{"formula": "Ra₃Si₄P₆", "sg": "P2₁/m", "xc": "r²SCAN+rVV10", "mean Bader charge (Ra) [e]": 1.42, "mean Bader charge (Si) [e]": 1.48, "mean Bader charge (P) [e]": -1.70}